Computed values

Within r²SCAN, the interface between crystalline Mo3Ag and amorphous HfO2, interfacial oxygen 7 nm⁻² (remark: a learned potential made the glass; this method failed its lab check) is found to have an effective work function of 4.661 eV.